Calculated properties

trigonal B22P3S4 in P-3m1
functional: HSE06 hybrid DFT
theoretical E_g^dir: 2.04 eV

orthorhombic BiMn2O5 in Pbam
functional: r2SCAN+U
theoretical E_g^dir: 1.68 eV
measured: band gap 1.2 eV (approximate value)